Calculated properties

| Crystal | Case | Method | Remark | ⁶⁷Zn quadrupole coupling C_Q (eQV_zz/h) [MHz] |
|---|---|---|---|---|
| amorphous InGaZnO4 (cooled at 270 K/ps) | Zn atom (bonded to 4 O; 3.94 Å from the defect) at an O vacancy (charge 0; the missing O was bonded to 1 In, 1 Ga and 2 Zn; nearest metals Ga at 1.7 Å, In at 1.8 Å, Zn at 2.5 Å, Zn at 2.6 Å and Ga at 3.4 Å) | LAK on r2SCAN geometries | such values missed their lab check; a learned potential made the glass | -25.0 |